DFT results

The O_N defect in a-SiNO (atomic ratio Si:N:O = 40:40:20) (averaged over sites) was studied in r2SCAN (remark: the same calculation in HSE06 failed its lab check in oxides; a learned potential made the glass), where its transition level above valence band (+1/0) equals 2.29 eV, its transition level above valence band (0/-1) equals 1.43 eV and its transition level above valence band (+1/-1) equals 1.86 eV. a-As–Sb–Se (23 at.% As, 23 at.% Sb and 54 at.% Se) was studied in r2SCAN+rVV10 (remark: a learned potential made the glass), where its mean Born charge (As) equals 1.14 e, its mean Born charge (Sb) equals 2.99 e and its mean Born charge (Se) equals -1.74 e. amorphous Zr58Hf42 oxynitride with 20% N was studied in r2SCAN+rVV10 (remark: a learned potential made the glass), where its mean Born charge (Hf) equals 4.97 e, its mean Born charge (N) equals -3.31 e, its mean Born charge (O) equals -2.65 e and its mean Born charge (Zr) equals 5.10 e. Within r2SCAN+rVV10, amorphous hafnium silicon oxide (Hf0.75Si0.25O2) (remark: a learned potential made the glass) is found to have a harmonic heat capacity (100 K) of 0.127 J/(g K), a harmonic heat capacity (150 K) of 0.190 J/(g K), a harmonic heat capacity (200 K) of 0.240 J/(g K), a harmonic heat capacity (250 K) of 0.279 J/(g K), a harmonic heat capacity (300 K) of 0.309 J/(g K) and a harmonic heat capacity (400 K) of 0.350 J/(g K). Within r2SCAN, amorphous hafnium silicon tantalum oxide (Si/(Hf+Si+Ta) = 0.06, Ta/(Hf+Si+Ta) = 0.05) (remark: a learned potential made the glass) is found to have a static dielectric constant of 18.291. Within r2SCAN+rVV10, a-TaBiLaZrOx (Ta:Bi:La:Zr = 66:14:12:8) (remark: a learned potential made the glass) is found to have a harmonic heat capacity (100 K) of 0.134 J/(g K), a harmonic heat capacity (150 K) of 0.191 J/(g K), a harmonic heat capacity (200 K) of 0.235 J/(g K), a harmonic heat capacity (250 K) of 0.268 J/(g K), a harmonic heat capacity (300 K) of 0.292 J/(g K) and a harmonic heat capacity (400 K) of 0.324 J/(g K). a-Si–N–O (47 at.% Si, 43 at.% N and 10 at.% O, ρ = 2.877 g/cm³) was studied in r2SCAN+rVV10 (remark: a learned potential made the glass), where its harmonic heat capacity (500 K) equals 0.950 J/(g K) and its harmonic heat capacity (600 K) equals 1.01 J/(g K). amorphous Zr42Hf32Si26 oxide was studied in r2SCAN+rVV10 (remark: a learned potential made the glass; this method failed its lab check; its conductivities tend to be low), where its Allen-Feldman thermal conductivity at 300 K equals 0.781 W/(m K) and its thermal diffusivity at 300 K equals 0.336 mm²/s. Within r2SCAN+rVV10, a-AlTaOx (Al:Ta = 60:40) (remark: a learned potential made the glass) is found to have a density of 5.40 g/cm³. a-B0.4C0.24N0.36:H (50 at.% H, ρ = 2.376 g/cm³) was studied in r2SCAN+rVV10 (remark: a learned potential made the glass; the glass is under strong stress), where its harmonic heat capacity (100 K) equals 0.153 J/(g K), its harmonic heat capacity (150 K) equals 0.335 J/(g K), its harmonic heat capacity (200 K) equals 0.546 J/(g K), its harmonic heat capacity (250 K) equals 0.770 J/(g K), its harmonic heat capacity (300 K) equals 0.999 J/(g K) and its harmonic heat capacity (400 K) equals 1.43 J/(g K). a-In-Sn-O (cation ratio In:Sn = 72:28) was studied in r2SCAN+rVV10 (remark: a learned potential made the glass; this method failed its lab check; its conductivities tend to be low), where its Allen-Feldman thermal conductivity at 300 K equals 0.814 W/(m K) and its thermal diffusivity at 300 K equals 0.329 mm²/s. amorphous Sb34Ge12Se54 was studied in r2SCAN+rVV10 (remark: a learned potential made the glass; its conductivities tend to be high), where its Cahill-Pohl minimum thermal conductivity at 300 K equals 0.27 W/(m K), its Cahill-Pohl minimum thermal conductivity at high temperature equals 0.28 W/(m K), its longitudinal speed of sound equals 2.33 km/s and its transverse speed of sound equals 1.25 km/s. Within r2SCAN+rVV10, a-SiMgAlZrOx (Si:Mg:Al:Zr = 46:22:17:15) (remark: a learned potential made the glass) is found to have a density of 3.08 g/cm³. amorphous In55Zn26W19 oxide was studied in r2SCAN+rVV10 (remark: a learned potential made the glass), where its mean Born charge (In) equals 3.36 e, its mean Born charge (O) equals -2.09 e, its mean Born charge (W) equals 5.62 e and its mean Born charge (Zn) equals 2.23 e. Within r2SCAN+rVV10, amorphous hafnium titanium oxide (Hf0.64Ti0.36O2) (remark: a learned potential made the glass) is found to have a density of 7.60 g/cm³. Within r2SCAN+rVV10, a-SnZrInZnOx (Sn:Zr:In:Zn = 75:11:9:5) (remark: a learned potential made the glass; this method failed its lab check; its conductivities tend to be low) is found to have a Allen-Feldman thermal conductivity (100 K) of 0.439 W/(m K), a Allen-Feldman thermal conductivity (150 K) of 0.593 W/(m K), a Allen-Feldman thermal conductivity (200 K) of 0.702 W/(m K), a Allen-Feldman thermal conductivity (250 K) of 0.779 W/(m K), a Allen-Feldman thermal conductivity (400 K) of 0.900 W/(m K) and a Allen-Feldman thermal conductivity (500 K) of 0.936 W/(m K).